r²SCAN gives the (Sc_Hf + H_i) complex in monoclinic HfO2 (No. 14) (charge 0) a Bader charge of O (one atom 1.3 Å from the defect's centre) of -1.36 e, a Bader charge of O (one atom 1.6 Å from the defect's centre) of -1.31 e, a Bader charge of O (one atom 2.2 Å from the defect's centre) of -1.29 e, a Bader charge of O (one atom 2.5 Å from the defect's centre) of -1.35 e, a Bader charge of O (one atom 2.8 Å from the defect's centre) of -1.35 e and a Bader charge of Hf (one atom 2.9 Å from the defect's centre) of 2.65 e.
r2SCAN on r2SCAN+rVV10 geometries gives an O atom (in C2H6GaO3; bonded to C and O) of the adsorbed product of the step O-GaMe2* + O3 → O-GaMe(OOOMe)* (earlier: GaMe3 binds at O-H and loses Me as CH4) on α-cristobalite SiO2(101) slab with single (Q3) silanols at a coverage of 4.9 nm⁻² (coverage 0.61 per nm²) (remark: the product may have lower forms) a Bader charge of O (ground state) of -0.56 e, a Bader charge of O (with the core hole, counting its charge) of -0.31 e and an adsorbate's gain of Bader electrons with the core hole (which overstates the charge transfer) of 0.11.
r²SCAN gives the (Si_Zr + Y_Zr) complex in monoclinic ZrO2 (charge -1, atom: O with 1 Si at 1.64 Å, 1 Zr at 2.25 Å and 1 Y at 2.35 Å, 1.6 Å from the defect) a Bader charge of O (ground state) of -1.51 e and a change in the Bader charge of O (from the perfect crystal) of -0.21 e.
r2SCAN on r2SCAN+rVV10 geometries predicts that a surface O atom (bonded to Ga, and to Cl of the adsorbate; 0.3 Å above the adsorbate-free surface's top heavy atom) beside reacted Cl2 (split into Cl (on O) and Cl (on Ga)) on bare (010)-oriented β-Ga2O3 surface (coverage 0.73 per nm²) (remark: the surface is metastable, as it has a lower form; other products may be lower; less sure, as electrons probably drifted into a level that the hole pulls down) has a Bader charge of O (with the core hole, counting its charge) of -0.55 e.